Calculated properties

Within r2SCAN+rVV10, (dimethylamino)trimethylsilane adsorbed on GaN(0001) surface terminated by OH on three quarters of the top Ga and by H2O on the remaining quarter (simulation cell cross-section 1.05 nm²) (remark: the polar slab has an unscreened field; the slab has a lower form) is found to have a d(N_ads–H_surf), shortest of 1.92 Å and a net Bader charge on the adsorbed molecule of 0.05 e.